Computed values

1. ordered Sr$_{0.25}$Ca$_{0.75}$O (No. 221), (001)-plane biaxial strain: +3%, cell clamped out of plane: GGA-PBEsol (remark: without LO-TO splitting) highest Γ-point phonon frequency 396 cm-1
2. AlAs$_{2}$Ga$_{2}$N (No. 8): GGA-PBEsol elastic-constant Debye temperature T$_{D}$ 398.8 K
3. AlGa$_{5}$Sb$_{6}$ (No. 25): DFT-LDA (remark: doubtful: the gap is so narrow that the bands may be crossed or inverted) computed bandgap 0.05 eV
4. Al$_{2}$MoRu$_{3}$ (No. 123): HSE06 hybrid DFT density of states N(E) averaged over approximately E$_{F}$ ± 0.2 eV 0.356 states/eV per atom, shear modulus (VRH average) 114.6 GPa, VRH Young's modulus 297.6 GPa, elastic modulus C$_{11}$ 345.8 GPa, elastic modulus C$_{12}$ 199.1 GPa, elastic modulus C$_{13}$ 177.6 GPa